First-principles data

TPSS run on trigonal Sn2GeSeTe2 (P3m1, #156), (11-20) slab, t_film = 8.5 Å finished: E_vac − E_VBM = 4.8 eV